Computed values

formula  case  functional  remark  result
the gas-phase oxidative addition Cu(acac) + NH3 → CuH(acac)(NH2)  acac: acetylacetonate  PW6B95-D3(BJ) on a saddle from the learned potential OrbMol-v2  not checked against measurements; DFT didn't confirm this saddle  transition-state electronic energy relative to the separated reactants (singlet path) 89.7 kJ/mol
gas-phase abstraction Ru(C2H5)Cp(CO)2 + Cl → Ru(CH3CH)Cp(CO)2 + HCl  -  ωB97M-V on a saddle from the learned potential OrbMol-v2  not checked against measurements; DFT didn't confirm this saddle  transition-state electronic energy relative to the separated reactants (doublet path) -55.5 kJ/mol
the gas-phase reaction Ru(C2H5)Cp(CO)2 + HOSiH2OSiH2OH → Ru(OSiH2OSiH2OH)Cp(CO)2 + C2H6  path: proton relay through the neighboring OH; second reactant: a molecular model of a pair of neighbouring silanols; surface modeled: silica  r²SCAN-D4 on a saddle from the learned potential OrbMol-v2  not checked against measurements; DFT didn't confirm this saddle; the direct proton transfer may be lower  transition-state electronic energy relative to the separated reactants (singlet path, step 2 of 2) 139.9 kJ/mol
gas-phase oxidative addition Ru(PhEt) + HF → RuH(PhEt)F  PhEt: ethylbenzene  PBE0-D3(BJ) on a saddle from the learned potential OrbMol-v2  not checked against measurements; DFT didn't confirm this saddle  transition-state electronic energy relative to the separated reactants (singlet path) 39.8 kJ/mol
protolytic elimination of HCl from PtCl2(CO)2 + CH3SH to form Pt(CH3S)Cl(CO)2 in the gas phase  -  PW6B95-D3(BJ) on a saddle from the learned potential OrbMol-v2  not checked against measurements; DFT didn't confirm this saddle  transition-state electronic energy relative to the separated reactants (singlet path) 36.3 kJ/mol
gas-phase ligand exchange Pt(CH3)3Cp + Zn(C2H5)2 → Pt(C2H5)(CH3)2Cp + Zn(C2H5)(CH3)  -  r²SCAN-D4 on a saddle from the learned potential OrbMol-v2  not checked against measurements; DFT didn't confirm this saddle  transition-state electronic energy relative to the separated reactants (singlet path, step 1 of 2) 137.5 kJ/mol